DFT results

r2SCANh gives KZn4AsP2 in P4/mmm, no. 123 an average volume per atom of 20.7 Å^3/atom. HSE predicts that HfNbI5 in P-1, no. 2 has a computed band gap of 1.64 eV.